DFT results

Q: What does r²SCAN+rVV10 give for BiAlCl6 (R-3)?
A: The calculated smallest direct gap is 3.88 eV.

Q: What does HSE06+D3 give for HfAsI (Pmmn, No. 59)?
A: The calculated band gap is 0.05 eV.